compound & space group & system & method & net spin magnetization integrated over the cell [μB] & max. atomic spin moment m$_{s}$ [μB] \\
\hline
Mg3BN3 & P4/mmm & C substituting for N (6-fold site), 1 in 24 & r2SCAN & 1 & 0.418 \\